Li3Ag2Ge3 (Pn-3m) | HSE06+SOC | undoped Seebeck coefficient at room temperature in the density-of-states scattering model 5 uV/K | undoped Seebeck coefficient at 600 K in the density-of-states scattering model 8 uV/K
Mg2Rh5GeB2 (P4/mbm) | r2SCAN+SOC (remark: The undoped crystal's own electrons and holes change the coefficient by 10 μV/K or more up to 10²⁰ per cm³ at 300 K, up to 10²¹ at 600 K and up to 10²¹ at 900 K, and the second set's often at heavier doping and lower temperature too. Those values hang on the overlap, and on giving electrons and holes the same relaxation time. r2SCAN can close a real gap) | undoped Seebeck coefficient at room temperature in the density-of-states scattering model 13 uV/K